Q: What does EV93 give for chalcocyanite (copper sulphate) (remark: not the ground state)?
A: The theoretical widest band gap in the vicinity of the Fermi level is 3.504 eV and the theoretical HOMO-LUMO gap is 0.218 eV.

Q: What does r2SCAN give for the (0 1 0) face of Sc5SbSe4 (#71) (9.7-Å-thick slab)?
A: The E_vac − EF is 3.1 eV.

Q: What does PBEsol+DMFT give for the (1 1 0) face of RuRhPt2Al4 (#99) (4.3-Å-thick slab)?
A: The theoretical electronic band gap is 0.0 eV.

Q: What does r2SCAN give for lead carbonate (PbCO3) (#155)?
A: The orientationally averaged effective hole mass (harmonic average) is 2.212 m_e.